DFT results

Cu$_2$ZnMn(AsO$_4$)$_2$ in C2/m
functional: HSEsol
magnetization M: 0.00 μ_B/atom

ordered Sn$_{0.875}$Ge$_{0.125}$O$_2$ in Immm
functional: DFT (r2SCAN)
shear modulus G: 101 GPa
modulus of elasticity in tension: 261 GPa

ZnGa2SiAs4 in I-4
functional: DFT (r2SCAN)
high-frequency dielectric constant ε$_∞$ (r2SCAN): 11.41

Y$_2$MgS$_4$ in Cmmm
functional: r2SCAN+rVV10
mass density: 3.39 g cm⁻³
cohesive energy (E$_{coh}$): 5.38 eV/atom
observed: Y2MgS4 (α, Yb3S4 type, Pnma): density 3.62 g/cm³ (low-temperature modification, direct density measurement)

RbMo3Se3 in P63/m
functional: r2SCAN+rVV10
mass density: 6.09 g cm⁻³
energy above the lowest-energy combination of other phases: -82 meV atom⁻¹
cohesive energy (E$_{coh}$): 4.69 eV/atom

CuMgNiCoSe$_4$ in P2$_1$/m
functional: r2SCAN+rVV10
formation energy from the elements: -0.54 eV/atom

YRhSb in P-62m
functional: DFT (r2SCAN)
bulk modulus B$_0$: 117 GPa

Tb2Pt3Cr3Te6 in P-3m1
functional: DFT (r2SCAN)
volume per atom: 24.4 Å3/atom

Hf$_3$Ti$_2$Co$_2$Pd$_{13}$ in P4/mmm
functional: DFT (PBEsol)
volume per atom: 14.7 Å3/atom

Fe$_7$Si in Pm-3, (211) surface
functional: DFT (r2SCAN)
work function Φ: 4.12 eV

Cu$_6$ZnO$_4$ in I222
functional: r2SCAN+U+rVV10
bulk modulus B$_0$: 82 GPa

CuAlBPN$_4$ in I-4
functional: hybrid DFT (HSE06)
theoretical minimum direct band gap: 4.20 eV